Simulation summary

Compound, Symmetry, Case, Method, Remark, Result
Fe2CoMn2, I4mm, -, PET-OMat-S (machine-learned potential), -, wavenumber of the lowest-lying optical phonon at the Brillouin zone centre (negative if imaginary) 162.3 1/cm
orthorhombic intermetallic PtAuCu2Zn4, "Pmmm, No. 47", -, SevenNet-l3i5 (machine-learned potential), without LO-TO splitting, top zone-centre optical mode 197 1/cm
cubic barium lead oxide Ba3PbO, "Pm-3m, No. 221", in the unit cell of Sr3PbO, DFT-PBEsol, -, bulk modulus 84 GPa
monoclinic Si6C5Ge, "Cm, No. 8", at p = 8 GPa, DFT-PBE, -, average volume per atom 11.5 Å³ per atom